formula	case	functional	remark	result
adsorbate-free Mo(110)	band of the twist of CH2 bonded to C and three Mo (mixed with the rock of CH3 bonded to C; antisymmetric deformation of CH3 bonded to C; one mode per cell) at the reacting site before the step Et* + H* → C2H6 (earlier: C2H6 dissociates at a bond to H), 1.1 nm² cell	GGA-PBEsol	not checked against measurements	infrared intensity (per cell, field normal to the surface) 0.2 km/mol
H-elimination step cyclo[C(CH2CH3)CH2CH2CH2CH]* → cyclo[C(CH2CH3)CH2CH2CHCH]* + H* on a RuAl(110) slab with Al/Ru termination	-	RPBE//rev-vdW-DF2	not checked against measurements	reaction energy (each species adsorbed separately) -0.31 eV